Simulation summary

* InBPAs (space group P3m1): DFT-PBEsol lattice constant a 3.709 angstrom, c lattice constant 6.387 angstrom, mass density 5.052 g/cc, average nearest-neighbor distance 2.147 angstrom, min. internuclear distance 1.953 angstrom
* monoclinic LuTaO4 (lutetium tantalum oxide) (space group C2/m): DFT (LDA) (remark: doubtful: it includes the strain energy of another functional's geometry) enthalpy of formation -3.50 eV/atom